Computed values

SiBCN (amorphous, 8 at% H, model formula Si28B24N54C8H10), reaction Si-N + H2O → Si-OH + H-N of one molecule with one Si-N bond, at one 1.84 Å bond picked for a low transition state, with the attacked Si bonded to 4 N, and the leaving N to 3 Si at angles of 108° and 129° to the bond by PBE0-D3(BJ) on r2SCAN+rVV10 geometries (remark: not checked against measurements; the glass is a bond-switching model; this glass's gap and easiest reactions may be those of defects) => pre-reactive complex energy relative to the separated reactants (free molecule and empty glass) -0.83 eV
SiOCN (amorphous, 11 at% H, model formula Si40O40N18C10H14), reaction Si-C + NH3 → Si-NH2 + H-C of one molecule with one Si-C bond, at one 1.98 Å bond picked for a low transition state and for a low product, with the attacked Si bonded to 2 O, 1 N and 1 C, and the leaving C to 2 H and 2 Si at angles of 97°, 109° and 140° to the bond by rev-vdW-DF2 on r2SCAN+rVV10 geometries (remark: not checked against measurements; the glass is a bond-switching model; other bonds change too) => pre-reactive complex energy relative to the separated reactants (free molecule and empty glass) -0.28 eV
organosilicate glass (SiCOH) with two methyl groups to three Si (modelled as Si27C18O45H54), reaction Si-CH3 + HCl → Si-Cl + CH4 of one molecule with one Si-CH3 bond, at one 1.84 Å bond picked as typical, with the attacked Si bonded to 3 O and 1 C, and the leaving C to 3 H and 1 Si at angles of 111°, 111° and 111° to the bond by r2SCAN+rVV10 (remark: not checked against measurements; the glass is a bond-switching model) => pre-reactive complex energy relative to the separated reactants (free molecule and empty glass) -0.26 eV
borophosphosilicate glass with three B and two P to 14 Si (modelled as Si28B6P4O75), reaction P-O + NH3 → P-NH2 + H-O of one molecule with one P-O bond, at one 1.58 Å bond picked for a low transition state and for a low product, with the attacked P bonded to 4 O, and the leaving O to 1 P and 1 Si at an angle of 122° to the bond by rev-vdW-DF2 on r2SCAN+rVV10 geometries (remark: not checked against measurements; the glass is a bond-switching model; other bonds change too) => pre-reactive complex energy relative to the separated reactants (free molecule and empty glass) -0.93 eV
amorphous Al3O3N, reaction Al-O + H2O → Al-OH + H-O of one molecule with one Al-O bond, at one 1.74 Å bond picked for a low transition state, with the attacked Al bonded to 3 O and 1 N, and the leaving O to 3 Al at angles of 117° and 126° to the bond by r2SCAN on r2SCAN+rVV10 geometries (remark: not checked against measurements; a learned potential made the glass; other bonds change too; the search is unsure in glasses with a metal) => pre-reactive complex energy relative to the separated reactants (free molecule and empty glass) -0.21 eV
amorphous SiC:H with a hydrogen content of 42 at.% (simulation cell Si40C44H60), reaction Si-Si + H2 → Si-H + H-Si of one molecule with one Si-Si bond, at one 2.4 Å bond picked as typical, with the attacked Si bonded to 3 C and 1 Si, and the leaving Si to 1 H, 1 C and 2 Si at angles of 106°, 107° and 115° to the bond by r2SCAN on r2SCAN+rVV10 geometries (remark: not checked against measurements; the glass is a bond-switching model) => pre-reactive complex energy relative to the separated reactants (free molecule and empty glass) 0.00 eV
hydrogenated amorphous silicon nitride (a-SiN:H, 20 at.% H, Si44N62H26 supercell), reaction Si-H + CH3OH → Si-OCH3 + H2 of one molecule with one Si-H bond, at one 1.48 Å bond picked for a low transition state, with the attacked Si bonded to 1 H and 3 N, and the leaving H to 1 Si by r2SCAN+rVV10 (remark: not checked against measurements; the glass is a bond-switching model) => pre-reactive complex energy relative to the separated reactants (free molecule and empty glass) -0.86 eV
amorphous Si2N2O, reaction Si-O + H2O → Si-OH + H-O of one molecule with one Si-O bond, at one 1.64 Å bond picked as typical, with the attacked Si bonded to 1 O and 3 N, and the leaving O to 2 Si at an angle of 128° to the bond by rev-vdW-DF2 on r2SCAN+rVV10 geometries (remark: not checked against measurements; a learned potential made the glass) => pre-reactive complex energy relative to the separated reactants (free molecule and empty glass) -0.05 eV